DFT results

HSE06 hybrid DFT gives Ag2Cu3Al2 in C2/m (-3% uniaxial strain along [001], other dimensions held) a computed band-gap energy of 0.00 eV.